r²SCAN gives MgAg5Zn4 (P4/mmm) a bulk modulus of 97 GPa.
r²SCAN gives Hf$_4$GaC$_2$N (R$\bar{3}$m, rhombohedral) (spin-unpolarized) a volume of 14 Å³/atom.
r²SCAN+U gives MnGaSnO5 (Pnnm) a density of 4.77 g/cm³ and an energy above competing phases of 168 meV/atom.
r²SCAN predicts that beta-Ga$_2$O$_3$ has a shear modulus of 80 GPa and a Young's modulus of 208 GPa. Measurements on it find a shear modulus of 88 GPa (β, Voigt average from measured single-crystal stiffnesses) and a Young's modulus of 228 GPa (β, single crystal).
r²SCAN predicts that the (11$\bar{2}$0) facet of Y$_6$CoBi$_2$ (P$\bar{6}$2m, hexagonal) (spin-unpolarized) has a surface energy of 0.9 J/m2.
r²SCAN predicts that MgInCrS$_4$ (Imma, orthorhombic) has a largest atomic moment of 2.79 μB, a magnetisation of 0.00 T and a lead of parallel spins over the best other order of -9 meV per magnetic atom.
Boltzmann equation in r²SCAN+U, with Gd's mass set to 55.8 gives GdCuO$_2$ (R$\bar{3}$m, rhombohedral) (temperature: 300, mass of: Gd, mass: 55.8) a mean width of the phonons, as a share of their frequency, at 300 K by the Boltzmann equation in r2SCAN+U, with one element's mass changed of 1.60 %, a share of the lattice thermal conductivity that is tunnelling between modes at 300 K by the Boltzmann equation in r2SCAN+U, with one element's mass changed of 1.00 %, a share of the heat-carrying phonons' scattering that is by four-phonon collisions at 300 K by the Boltzmann equation in r2SCAN+U, with one element's mass changed of 13.0 % and a free path beyond which half of the heat is carried at 300 K by the Boltzmann equation in r2SCAN+U, with one element's mass changed of 88.4 nm.
harmonic phonons in HSE06 (as a correction to r²SCAN's) gives Ga2Si2O7 (P21/c) a root-mean-square displacement of O along one axis at 298 K by HSE06 of 0.081 Å and a mean frequency of O's phonons by HSE06 of 527 cm⁻¹.
r²SCAN+U with the gap of HSE06, with independent particles gives Cu2VO3(AsO4) (Cc) a film's extinction coefficient k at 365 nm of 0.00 and a film's refractive index n at 365 nm of 2.17.
r²SCAN predicts that Sm4RhTl (F-43m) has a formation energy of -0.5 eV/atom.
HSE06, with r²SCAN's spin-orbit correction predicts that BaSr$_2$O$_3$ (Immm, orthorhombic) (wavelength: 248, thickness: 2000, diameter: 80, bias: 5, gap: HSE06, bands: semilocal) has a calculated band gap in the photodiode of 3.90 eV.
r²SCAN gives the (221) facet of LaNi$_4$As$_2$ (P4$_2$/mnm, tetragonal) a surface energy of 1.1 J/m2.
r²SCAN gives the (331) facet of PdAu$_7$ (Fm$\bar{3}$m, cubic) a surface energy of 1.1 J/m2.
r²SCAN predicts that LaNi$_2$In$_2$ (C2/m, monoclinic) has a volume of 21 Å³/atom.
r²SCAN gives YNi$_3$ZnAl (P2/m, monoclinic) a shear modulus of 65 GPa and a Young's modulus of 168 GPa.
r²SCAN gives Cs$_2$SnGe$_3$O$_9$ (P6$_3$/m, hexagonal) a formation energy of -1.9 eV/atom.
r²SCAN+rVV10 gives Li12Mg6Al (R-3) a bulk modulus of 21 GPa.
a fit to the RPA's screening (on r²SCAN's bands) gives inverse spinel MgIn$_2$S$_4$ (Imma, orthorhombic) an inverse range of the screening of 1.25 Å⁻¹.
r²SCAN gives the (101) facet of La$_2$Pd$_2$Al (C2/c, monoclinic) a surface energy of 1.0 J/m2.
Boltzmann equation in r²SCAN gives CuIn$_5$Se$_8$ (P$\bar{4}$2m, tetragonal) a share of the lattice thermal conductivity that is tunnelling between modes at 300 K by the Boltzmann equation in r2SCAN of 3.00 %, a ratio of the lattice thermal conductivity in r2SCAN at 300 K in the best direction to that in the worst of 1.15, a lattice thermal conductivity in r2SCAN at 300 K in the worst direction of 3.25 W/(m K), a mean width of the phonons, as a share of their frequency, in r2SCAN at 300 K of 1.4 % and a mean lattice thermal conductivity at 300 K by the Boltzmann equation in r2SCAN of 3.57 W/(m K).
linear response in r²SCAN gives Zr$_3$RuO (Pnma, orthorhombic) an electron-phonon coupling λ of 0.70.
GGA-PBEsol predicts that Bi$_6$NbO$_{12}$ (R$\bar{3}$, rhombohedral) has a shear modulus of 28 GPa and a Young's modulus of 76 GPa.
Boltzmann equation in the hybrid HSE06 predicts that 8H hexagonal BaMnO$_3$ has a share of the lattice thermal conductivity that is tunnelling between modes at 300 K by the Boltzmann equation in HSE06 of 15.14 % and a mean width of the phonons, as a share of their frequency, in HSE06 at 300 K of 1.8 %.
r²SCAN gives SrS (Pm$\bar{3}$m, cubic) a density of 4.08 g/cm³ and an energy above competing phases of 303 meV/atom. Experimentally, SrS (Fm-3m) has a density of 3.643 g/cm³.
r²SCAN+rVV10 gives MgPt2Sn2 (Pmmn) a density of 11.10 g/cm³, an energy above competing phases of 46 meV/atom, a cohesive energy of 4.83 eV/atom and a states at Fermi level of 0.28 per eV per atom.
r²SCAN with the gap of HSE06, with independent particles gives NaPTeO$_5$ (P$\bar{1}$, triclinic) a film's extinction coefficient k at 248 nm of 0.01 and a film's refractive index n at 248 nm of 2.19.
Boltzmann equation in r²SCAN gives InAlSb$_2$ (I$\bar{4}$2d, tetragonal) a share of the lattice thermal conductivity that is tunnelling between modes at 300 K by the Boltzmann equation in r2SCAN of 0.66 %, a ratio of the best direction's lattice thermal conductivity to the worst's at 300 K by the Boltzmann equation in r2SCAN of 1.11, a lattice thermal conductivity in its worst direction at 300 K by the Boltzmann equation in r2SCAN of 14.31 W/(m K), a mean width of the phonons, as a share of their frequency, at 300 K by the Boltzmann equation in r2SCAN of 0.53 % and a mean lattice thermal conductivity at 300 K by the Boltzmann equation in r2SCAN of 15.38 W/(m K).
r²SCAN+rVV10 predicts that telluronevskite (Bi$_3$TeSe$_2$) has a bulk modulus of 34 GPa.
r²SCAN gives hexagonal La(OH)$_3$ a bulk modulus of 63 GPa.
r²SCAN gives the (21-31) surface of Zr3O (P6322) a surface energy of 1.9 J/m2.
linear response in r²SCAN predicts that Zr2Ge (I4/mcm) has an electron-phonon coupling λ of 0.25.
r²SCAN gives BaSb (P$\bar{6}$2m, hexagonal) a lattice thermal conductivity along a at 300 K by the Boltzmann equation in r2SCAN of 2.09 W/(m K), a lattice thermal conductivity along b at 300 K by the Boltzmann equation in r2SCAN of 2.09 W/(m K), a lattice thermal conductivity along c at 300 K by the Boltzmann equation in r2SCAN of 1.96 W/(m K), a free path beyond which half of the heat is carried at 300 K by the Boltzmann equation in r2SCAN of 25.8 nm, a mean lattice thermal conductivity with one isotope of each element at 300 K by the Boltzmann equation in r2SCAN of 2.05 W/(m K) and a share of the heat-carrying phonons' scattering that is by four-phonon collisions at 300 K by the Boltzmann equation in r2SCAN of 6.9 %.